First-principles data

Formula  Symmetry  Functional  Remark  Enthalpy of formation [eV/atom]
monoclinic Cs4TeSeS4  Cm  N12  doubtful: it includes the strain energy of another functional's geometry  -0.8
monoclinic InGaK2O4  P2/m  DFT-PBEsol  -  -1.7
monoclinic N2Se3O  Cc  rVV10  -  0.4
NbOI3  C2/m  r²SCAN+D3(BJ)  -  -1.4
tetragonal ordered SrSe0.5Te0.5  P4/mmm  DFT-PBEsol  -  -1.9
triclinic GaAlAg2SSe3  P1  DFT-HSE06  -  -0.7
CaRu2As2  I4/mmm  MS-B86bl  doubtful: it includes the strain energy of another functional's geometry  -0.7
BiFeO3  R-3c  DFT-PBEsol  doubtful  -1.2
trigonal W2HfC3  P-3m1  DFT-r2SCAN  -  -0.3
monoclinic CdZn2Ge3As6  C2  WC  -  0.0
NiWF6  R-3  WC  -  -2.1
NiTa2O6  P42/mnm  optB88-vdW  doubtful: it includes the strain energy of another functional's geometry  -2.7
trigonal AlAsSiSe  P3m1  optB88-vdW  -  -0.5
cubic AuBa2As  Fm-3m  DFT-r2SCAN  -  -1.1
cubic PdAuTi6  Pm-3  DFT-r2SCAN  -  -0.4
cubic MoMgSr2O6  -  DFT-PBEsol  -  -2.7
TaMoRuPt  Pmmm  DFT-HSE06  doubtful: it includes the strain energy of another functional's geometry  -0.4
triclinic AlGaZnS3O  P1  DFT-HSE06  -  -1.3
monoclinic In2Cu2STe3  C2  MS1  -  -0.3
trigonal NbWS2Se2  P3m1  r²SCAN+D3(BJ)  -  -0.9
trigonal PtSn2S6  P-31m  rVV10  -  -0.5
rhombohedral Ti2BTe  R-3m  SCAN  doubtful: it includes the strain energy of another functional's geometry  -0.6
SrYAu2Cu2  P-3m1  DFT (LDA)  -  -0.5
FrRbK2OI2  I4mm  SCAN+rVV10  -  -1.6